Calculated properties

rev-vdW-DF2 run on solid Zn(C10H23B2N2)2 (C10H23B2N2 has SMILES CB1[C-](C)B(C)N(C(C)C)N1C(C)C), molecular solid with P1̄ symmetry, 3-formula-unit primitive cell, idealized ordered version of a disordered crystal (remark: this method missed its lab check on differences between like compounds; this functional's sublimation energies depend on the pseudopotentials) finished: vibrationless sublimation energy Δ_subE at 0 K = 146.7 kJ/mol, estimated sublimation enthalpy ΔH_sub at 298 K (static ΔE_sub − 2RT) = 141.7 kJ/mol, negative of the intermolecular lattice energy = 155.3 kJ/mol, conformational energy change from the in-crystal to the relaxed gas-phase geometry = -8.6 kJ/mol
r2SCAN+rVV10//rev-vdW-DF2 run on solid Ni(C8H16N3S2)2 (C8H16N3S2 has SMILES CCN(CC)C([S-])=NC(=S)N(C)C), molecular crystal, space group P21/c, 2 formula units per primitive cell (remark: the same calculation in rev-vdW-DF2 missed its lab check on differences between like compounds) finished: vibrationless sublimation energy Δ_subE at 0 K = 231.0 kJ/mol, estimated sublimation enthalpy ΔH_sub at 298 K (static ΔE_sub − 2RT) = 226.0 kJ/mol
r2SCAN+rVV10//rev-vdW-DF2 run on sublimation 1/2 Al2(C7H10F6NO2)2(Me)4(s) → AlC9F6H16NO2(g) (C7H10F6NO2 has SMILES COCCNCC([O-])(C(F)(F)F)C(F)(F)F), P21/c molecular solid, 2 f.u. in each primitive cell, hypothetical packing borrowed from the analogous indium compound (remark: the same calculation in rev-vdW-DF2 missed its lab check on differences between like compounds) finished: vibrationless sublimation energy Δ_subE at 0 K = 123.2 kJ/mol, enthalpy of sublimation at 298 K = 116.3 kJ/mol
r2SCAN+rVV10//rev-vdW-DF2 run on solid Sn(dmae)2, molecular crystal, space group Aea2, 2 formula units per primitive cell (remark: the same calculation in rev-vdW-DF2 missed its lab check on differences between like compounds) finished: vibrationless sublimation energy Δ_subE at 0 K = 102.2 kJ/mol, enthalpy of sublimation at 298 K = 97.5 kJ/mol
r2SCAN-D4//rev-vdW-DF2 run on sublimation Cu2(C10H21N2)2(s) → Cu2(C10H21N2)2(g) (C10H21N2 has SMILES CCC(C)N=C(C)[N-]C(C)CC), molecular solid with C2/c symmetry, 2-formula-unit primitive cell, idealized ordered version of a disordered crystal (remark: the same calculation in rev-vdW-DF2 missed its lab check on differences between like compounds; the crystal's structure is less sure, from a coarse mesh) finished: vibrationless sublimation energy Δ_subE at 0 K = 123.9 kJ/mol, enthalpy of sublimation at 298 K = 123.3 kJ/mol, change in D4 dispersion energy on sublimation (static, gas minus crystal) = 92.8 kJ/mol
rev-vdW-DF2 run on solid Ga(tBu-dad)I2, molecular crystal, space group P21, 2 formula units per primitive cell (remark: this method missed its lab check on differences between like compounds; this functional's sublimation energies depend on the pseudopotentials) finished: vibrationless sublimation energy Δ_subE at 0 K = 108.2 kJ/mol, estimated sublimation enthalpy ΔH_sub at 298 K (static ΔE_sub − 2RT) = 103.2 kJ/mol, negative of the intermolecular lattice energy = 110.1 kJ/mol, conformational energy change from the in-crystal to the relaxed gas-phase geometry = -1.9 kJ/mol
PBE0-D4//rev-vdW-DF2 run on solid Mn(C14H23)2 (C14H23 has SMILES CC(C)c1cc(C(C)C)c(C(C)C)[cH-]1), molecular crystal in the P1̄ structure, primitive cell of 1 formula unit (remark: the same calculation in rev-vdW-DF2 missed its lab check on differences between like compounds) finished: vibrationless sublimation energy Δ_subE at 0 K = 117.2 kJ/mol, estimated sublimation enthalpy ΔH_sub at 298 K (static ΔE_sub − 2RT) = 112.3 kJ/mol, change in D4 dispersion energy on sublimation (static, gas minus crystal) = 149.7 kJ/mol
rev-vdW-DF2 run on sublimation Ir2(C3H3N2)2(CO)4(s) → Ir2(C3H3N2)2(CO)4(g) (C3H3N2 has SMILES c1cn[n-]c1), molecular crystal, space group Pnma, 4 formula units per primitive cell, hypothetical packing copied from the Rh analogue (remark: this method missed its lab check on differences between like compounds; this functional's sublimation energies depend on the pseudopotentials) finished: vibrationless sublimation energy Δ_subE at 0 K = 111.7 kJ/mol, estimated sublimation enthalpy ΔH_sub at 298 K (static ΔE_sub − 2RT) = 106.7 kJ/mol, negative of the intermolecular lattice energy = 116.8 kJ/mol, conformational energy change from the in-crystal to the relaxed gas-phase geometry = -5.1 kJ/mol
rev-vdW-DF2 run on solid Ti(C14H16Ge) (C14H16Ge has SMILES [CH3][Ge]([CH3])([C]1=CC=CC=C[CH-]1)[c-]1cccc1), molecular solid, space group: Pnma, formula units per primitive cell: 4 (remark: this method missed its lab check on differences between like compounds; this functional's sublimation energies depend on the pseudopotentials) finished: vibrationless sublimation energy Δ_subE at 0 K = 110.0 kJ/mol, estimated sublimation enthalpy ΔH_sub at 298 K (static ΔE_sub − 2RT) = 105.1 kJ/mol, negative of the intermolecular lattice energy = 111.6 kJ/mol, conformational energy change from the in-crystal to the relaxed gas-phase geometry = -1.6 kJ/mol
PBE0-D4//rev-vdW-DF2 run on solid Ir(C5H6ClO2)3 (C5H6ClO2 has SMILES CC(=O)C(Cl)=C(C)[O-]), C2/c molecular solid, 2 f.u. in each primitive cell, hypothetical packing borrowed from the analogous iron compound (remark: the same calculation in rev-vdW-DF2 missed its lab check on differences between like compounds) finished: vibrationless sublimation energy Δ_subE at 0 K = 130.0 kJ/mol, estimated sublimation enthalpy ΔH_sub at 298 K (static ΔE_sub − 2RT) = 125.0 kJ/mol, change in D4 dispersion energy on sublimation (static, gas minus crystal) = 161.2 kJ/mol
r2SCAN-D4//rev-vdW-DF2 run on solid Ni(C13H15)2 (C13H15 has SMILES CC(C)(C)[c-]1ccc2ccccc21), molecular crystal, space group P-1, 2 formula units per primitive cell (remark: the same calculation in rev-vdW-DF2 missed its lab check on differences between like compounds; the crystal's structure is less sure, from a coarse mesh) finished: vibrationless sublimation energy Δ_subE at 0 K = 128.0 kJ/mol, estimated sublimation enthalpy ΔH_sub at 298 K (static ΔE_sub − 2RT) = 123.0 kJ/mol, change in D4 dispersion energy on sublimation (static, gas minus crystal) = 92.3 kJ/mol
r2SCAN+rVV10//rev-vdW-DF2 run on solid Zn(phen)(acac)2, molecular crystal, space group Pbcn, 4 formula units per primitive cell (remark: the same calculation in rev-vdW-DF2 missed its lab check on differences between like compounds) finished: vibrationless sublimation energy Δ_subE at 0 K = 204.4 kJ/mol, estimated sublimation enthalpy ΔH_sub at 298 K (static ΔE_sub − 2RT) = 199.5 kJ/mol
r2SCAN-D4//rev-vdW-DF2 run on Hf(BH₄)₄ in the solid state, molecular lattice, sp. gr. P4̄3m, primitive-cell Z = 1, hypothetical packing borrowed from the Zr congener (remark: the same calculation in rev-vdW-DF2 missed its lab check on differences between like compounds; the crystal has an imaginary mode) finished: vibrationless sublimation energy Δ_subE at 0 K = 45.4 kJ/mol, enthalpy of sublimation at 298 K = 41.2 kJ/mol, change in D4 dispersion energy on sublimation (static, gas minus crystal) = 33.0 kJ/mol
PBE0-D4//rev-vdW-DF2 run on ZrBr₄ in the solid state, molecular crystal, space group Pa-3, 8 formula units per primitive cell, hypothetical packing copied from the Ti analogue (remark: the same calculation in rev-vdW-DF2 missed its lab check on differences between like compounds; the real compound may be bridged, and far less volatile) finished: vibrationless sublimation energy Δ_subE at 0 K = 71.4 kJ/mol, enthalpy of sublimation at 298 K = 66.5 kJ/mol, change in D4 dispersion energy on sublimation (static, gas minus crystal) = 79.8 kJ/mol
r2SCAN+rVV10//rev-vdW-DF2 run on sublimation 1/2 Al2(dmae)2Cl4(s) → AlC4Cl2H10NO(g), P21/c molecular solid, 2 f.u. in each primitive cell, hypothetical packing borrowed from the analogous gallium compound (remark: the same calculation in rev-vdW-DF2 missed its lab check on differences between like compounds) finished: vibrationless sublimation energy Δ_subE at 0 K = 180.5 kJ/mol, enthalpy of sublimation at 298 K = 173.8 kJ/mol
rev-vdW-DF2 run on sublimation Ga2(tBu-dad)2H2(s) → Ga2(tBu-dad)2H2(g), molecular solid with P21/c symmetry, 2-formula-unit primitive cell, idealized ordered version of a disordered crystal (remark: this method missed its lab check on differences between like compounds; this functional's sublimation energies depend on the pseudopotentials) finished: vibrationless sublimation energy Δ_subE at 0 K = 133.8 kJ/mol, estimated sublimation enthalpy ΔH_sub at 298 K (static ΔE_sub − 2RT) = 128.9 kJ/mol, negative of the intermolecular lattice energy = 136.1 kJ/mol, conformational energy change from the in-crystal to the relaxed gas-phase geometry = -2.2 kJ/mol